Formula	Space group	Case	Functional	Remark	Result
pseudomorphic Nb on clean Ta-terminated θ-TaN(0001)	-	3 monolayers	r2SCAN+rVV10	the slab's magnetism may be an artefact	work function 4.74 eV; shortest distance from the first layer to substrate Ta 2.85 Å; Bader charge per atom of the first layer 0.08 e; magnitude of the top layer's Hirshfeld spin moment per atom 0.00 μB; top layer's d-band centre relative to the Fermi level 0.92 eV
reaction cyclo[CH(SiH)CHCHCHCH]* → (Cp)* + SiH* on Sc/Si-terminated ScSi(010) (axes c < a < b)	-	-	harmonic transition-state theory on r2SCAN+rVV10//rev-vdW-DF2	the same calculation in rev-vdW-DF2 missed its lab check on barriers; the program warned about an electronic state; the saddle has no imaginary mode on a rigid slab	log10 of the forward rate constant in s⁻¹ (200 °C) 9.3; log10 of the forward rate constant in s⁻¹ (300 °C) 9.9; log10 of the forward rate constant in s⁻¹ (400 °C) 10.2; log10 of the backward rate constant in s⁻¹ (300 °C, per site at unit coverages) -3.2
bare a-InGaZnO<sub>4</sub>	-	surface Ga atom (bonded to 3 O, and to O of the adsorbate; 2.0 Å below the adsorbate-free surface's top heavy atom) beside intact adsorbed CO2, coverage 0.86 per nm²	r2SCAN ΔSCF on r2SCAN+rVV10 geometries	its lab check passed, but had no case like this; one small patch, and a learned potential made the glass; a bond of the surface opens	core-level Ga 2p3/2 binding-energy shift (relative to the substrate's own line) 0.52 eV; initial-state part of the Ga 2p3/2 shift (relative to the substrate's own line) 0.21 eV; final-state (screening) part of the Ga 2p3/2 shift (relative to the substrate's own line) 0.31 eV
quartz-type GeO<sub>2</sub>	-	Si in an interstitial position (Si<sub>i</sub>)	r2SCAN with HSE06 band edges	a lower state may be missing; an unsure finite-size correction; a charge may not be stable; the guest may have taken a host atom's site; such peaks were too low in GaN	emission peak if radiative (electron capture at charge +3) 2.81 eV
gaseous GeH2(NCO)	-	name: dihydrido(isocyanato)germanium	ωB97M-V//ωB97X-D3(BJ)	not checked against measurements	adiabatic electron affinity 2.42 eV
reaction WOCl4(g) + 2 SiCl4(g) + 7 H2(g) → WSi2(s) + 12 HCl(g) + H2O(g)	-	-	ωB97M(2) with measured sublimation enthalpies and rev-vdW-DF2's formation energy of the solid	the same calculation in ωB97M-V missed its lab check	reaction enthalpy at 298 K 5.91 eV
Ir	Fm-3m, no. 225	Sn_Ir at the ISF on the (111) plane	PBEsol on r2SCAN geometries	not checked against measurements	segregation energy (on the site nearest the fault plane, negative if bound) -0.275 eV
reaction CHCHCH* → C<sub>2</sub>H<sub>2</sub>* + CH* on Si-terminated PtSi(011) (axes b < a < c)	-	-	rev-vdW-DF2	this method missed its lab check; the surface itself rearranges	activation barrier from the adsorbed reactant 2.50 eV